First-principles data

| Compound | Space group | Case | Theory | Remark | Result |
|---|---|---|---|---|---|
| ZrMn6Sn6 | P6/mmm | - | DFT (r2SCAN) | - | ρ<sub>calc</sub> 7.69 g/cm^3; energy relative to the most stable decomposition products 7 meV/atom; E<sub>coh</sub> 3.57 eV/atom; density of states at the Fermi level 0.75 per eV per atom |
| Zr<sub>4</sub>Al<sub>3</sub>C<sub>6</sub> | P6<sub>3</sub>/mmc | - | DFT (r2SCAN) | - | ρ<sub>calc</sub> 5.36 g/cm^3; energy relative to the most stable decomposition products -1 meV/atom; E<sub>coh</sub> 6.83 eV/atom; density of states at the Fermi level 0.07 per eV per atom |
| Al<sub>8</sub>As<sub>7</sub>P | F-43m | - | hybrid DFT (HSE06) | - | ρ<sub>calc</sub> 3.54 g/cm^3; energy relative to the most stable decomposition products 4 meV/atom |
| HgCd<sub>2</sub>SeS<sub>2</sub> | Cmc2<sub>1</sub> | (010) slab | r2SCAN+rVV10 | - | E<sub>surf</sub> 0.42 J m-2 |
| Li<sub>3</sub>CuV<sub>4</sub>O<sub>12</sub> | C2 | - | DFT (r2SCAN) | - | modulus of elasticity in shear 17 GPa; Young's modulus 39 GPa |
| Mn<sub>2</sub>ZrF<sub>8</sub>·6H<sub>2</sub>O | C2/c | - | r2SCAN+U+rVV10 | - | ρ<sub>calc</sub> 2.93 g/cm^3; energy relative to the most stable decomposition products -7 meV/atom |
| Ba<sub>3</sub>CaO<sub>4</sub> | Amm2 | (011) slab | DFT (r2SCAN) | may be polar | E<sub>surf</sub> 0.47 J m-2 |
| Ca<sub>4</sub>HgO<sub>5</sub> | C2/m | - | DFT (r2SCAN) | - | net magnetic moment μ 0.00 μ_B/atom |
| Ca<sub>3</sub>P<sub>4</sub> | Fdd2 | - | hybrid DFT (HSE06) | - | theoretical minimum direct energy gap 1.71 eV |
| CaNb<sub>3</sub>O<sub>8</sub> | Cm | - | DFT (r2SCAN) | - | volume 14.4 Å³/atom |
| Hf<sub>3</sub>Zr<sub>2</sub>Ni<sub>2</sub> | C2/m | - | DFT (r2SCAN) | - | volume 19.2 Å³/atom |
| Cs<sub>2</sub>P<sub>3</sub> | Fmmm | (111) slab | DFT (r2SCAN) | - | E<sub>surf</sub> 0.14 J m-2 |